First-principles data

CuAu3Ag2Zn8 [Pm] / PET-OMat-S (machine-learned potential) (remark: doubtful) / mixing energy relative to Au2AgZn4 and Cu2AgZn4 in the R-3m structure: 5.122 meV atom⁻¹